Sn6SeTe5 (C2/m, No. 12) | DFT-HSE06 | formation energy per atom -0.3 eV/atom
SnZn4Se5 (I-4m2, No. 119) | r2SCAN+rVV10 | calculated electronic band gap 0.9 eV
Pb6CdSTe6 (R3m, No. 160), (0001) biaxial strain, ε = +0.75% | DFT-PBEsol (remark: without LO-TO splitting) | maximum zone-center phonon frequency (no LO-TO splitting) 183 cm-1
ordered As0.5P1.5Bi (Cm, No. 8) | r2SCAN+D3(BJ) | average bond length from P to its 3 closest atoms 2.418 Å | average bond length from Bi to its 3 closest atoms 2.699 Å